Simulation summary

We ran DFT (PBEsol) on K2VI3F in Immm and found that its density of states within about 0.2 eV of the Fermi level is 0.383 states/eV per atom, its spin polarisation near the Fermi level is 100 % and its largest spin moment on one atom is 2.292 μB.
We ran HSE06 hybrid DFT on Cs2Sn2Cl5I in Amm2 (remark: without LO-TO splitting) and found that its highest zone-center phonon frequency is 259 cm⁻¹.